When GaN(10-10) with one OH on each top Ga and one H on each top N, after adsorption of 8.1 HCl per nm² (cell area 0.99 nm²) is calculated with r2SCAN+rVV10 (remark: a rebuilt layer, which a real surface needn't reach; from a provisional projection), the ⟨ICOHP⟩ of intact N–Ga back bonds, before modification, surface N sites taking up 1 added H is -5.72 eV and the average N-Ga back-bond ICOHP after surface modification (unbroken bonds, surface N with 1 added H) is -5.54 eV.